r2SCAN gives a (001) slab of orthorhombic tantalum germanide (TaGe) [#62] a γ_surf of 1.1 J/m2.
r2SCAN+rVV10 gives a (211) slab of tetragonal silver indium selenide a γ_surf of 0.6 J/m2.
r2SCAN+rVV10 predicts that a (123) slab of orthorhombic rubidium mercury selenide (Rb2Hg3Se4) [#72] has a γ_surf of 0.3 J/m2.
r2SCAN gives a (0001) slab of hexagonal beryllium (Be) [#194] a γ_surf of 1.8 J/m2. In the lab, Be (hcp, P63/mmc) shows a mean surface energy of 1 J/m².
r2SCAN predicts that a (20-21) slab of hexagonal hafnium titanium zinc nitride (HfTiZnN) [#186] has a γ_surf of 1.8 J/m2.
r2SCAN gives a (20-21) slab of hexagonal Zr-Ru-Ga compound Zr2RuGa3 [#194] a γ_surf of 1.7 J/m2.
r2SCAN gives the (011) surface of ZrMoMn [Cmcm] a γ_surf of 2.4 J/m2.
r2SCAN predicts that a (111) slab of orthorhombic Gd-Ni-Ga compound GdNiGa2 [#65] has a γ_surf of 1.4 J/m2.
r2SCAN+U predicts that a (031) slab of orthorhombic strontium vanadium oxide (SrV2O5) [#59] has a γ_surf of 1.0 J/m2.
r2SCAN predicts that the (111) surface of Cs2NaInF6 [Fm-3m] has a γ_surf of 0.4 J/m2.
r2SCAN gives the (105) surface of BaBi2Ta2O9 [I4/mmm] a γ_surf of 0.9 J/m2.
r2SCAN predicts that a (211) slab of tetragonal beryllium gallium tin phosphide (Be15GaSn16P32) [#81] has a γ_surf of 1.0 J/m2.